DFT results

rhombohedral GaScO₃ in No. 155, neutral vacant Ga site, 40-atom cell, from the pure elements by DFT (PBEsol) -> formation enthalpy 9.3 eV
Heusler Co₂MnGa(110) slab, 4.0 Å film by DFT (PBEsol) -> surface energy 2.4 J/m²
BNbO4 in I41/amd, (110) surface, 6.6 Å film by DFT (PBE) (remark: doubtful: it includes the strain energy of another functional's geometry) -> surface energy 1.2 J/m²
monoclinic Rh₂CdPbGe₂ in No. 8 by DFT (PBE) -> cell volume per atom 19 Å^3/atom
BaSrHfZrO6 in Pmmm by PET-OMat-S (machine-learned potential) -> cell volume per atom 15 Å^3/atom
NiH in Fm-3m, neutral B interstitial, 32-atom cell, H-rich by PET-OMat-S (machine-learned potential) -> formation enthalpy 0.9 eV
cubic Fe₇Co in No. 229, neutral Fe antisite on the Co site, 32-atom cell, Fe-rich by DFT (PBE) -> formation enthalpy 0.0 eV
monoclinic PbSi₅Ge₃C₃ in No. 8 by rSCAN (remark: doubtful: it includes the strain energy of another functional's geometry) -> formation energy referenced to the Cm phases of PbSi₅Ge₆ and PbSi₅C₆ 294.2 meV per atom
zinc-blende AlP, neutral vacant Al site, 54-atom cell by HSE06 hybrid DFT (remark: doubtful: differences from other cells or methods may come from unequal k-meshes, smearings or other settings) -> calculated widest gap in the density of states around E_F 1.032 eV, calculated energy gap between occupied and unoccupied states 1.032 eV, M_tot per cell 3 μB, maximum local spin moment 0.301 μB; vs measured: undoped AlP (F-43m): band gap 2.5 eV (0 K)
Cs2NaScF6 in Fm-3m, (110) surface, 6.1 Å film by rSCAN -> VBM depth below vacuum 8.1 eV
tetragonal Ga₃NSb₂ in No. 119 by DFT (PBEsol) -> density of states N(E) averaged over approximately E_F ± 0.2 eV 0.317 states/eV per atom
orthorhombic TaNb₂N₃(010) slab in No. 38, 5.9 Å film by r2SCAN meta-GGA -> density of states N(E) averaged over approximately E_F ± 0.2 eV 0.568 states/eV per atom
monoclinic HfTi₂VO₈ in No. 10 by r2SCAN meta-GGA -> maximum local spin moment 1.003 μB
Ga₂PAs, (100)-oriented film, about 8 Å thick ({11-20} on the underlying hexagonal axes), with N for the outermost As by TPSS -> calculated E_g^dir 1.467 eV
HfTiN in Cmmm, (010) surface, 11.2 Å film by PET-OMat-S (machine-learned potential) -> surface energy 2.2 J/m²
2H-Ge(101̄0) slab, 10.4 Å film, hydrogen-capped by HSE06 hybrid DFT -> calculated electronic band gap 1.4 eV
orthorhombic Y₂Re₄SiGeC₂ in No. 38 by revPBE -> density of states N(E) averaged over approximately E_F ± 0.4 eV 0.542 states/eV per atom
monoclinic AlVTe₄ in No. 10, freestanding sheet, 2 layers by PBE+D3(BJ) -> WF 4.9 eV
orthorhombic Li₂CuAgGa₄S₈ in No. 38 by DFT (PBEsol) -> formation energy referenced to the I4̄2m phases of LiCuGa₂S₄ and LiAgGa₂S₄ 4.998 meV per atom
monoclinic GeSiO₄(001) slab in No. 14, 9.4 Å film by DFT (PBE) -> surface energy 1.4 J/m²
WMoTe₂S₂, freestanding sheet by DFT (PBE) -> mean nearest-neighbour distance 2.545 Å, distance between the outermost atomic planes 3.469 Å, a 3.216 Å, lattice parameter b 6.297 Å, Te–neighbour distance averaged over the 3 closest atoms 2.893 Å, S–neighbour distance averaged over the 3 closest atoms 2.387 Å
orthorhombic WTiO₄(100) slab in No. 31, 8.5 Å film by r2SCAN meta-GGA -> surface energy 1.4 J/m²
orthorhombic Li₉Bi₂Sb in No. 71 by r²SCAN+SOC -> cell volume per atom 18 Å^3/atom
orthorhombic LaSbO₄(100) slab in No. 60, 8.1 Å film by DFT (PBEsol) -> surface energy 1.2 J/m²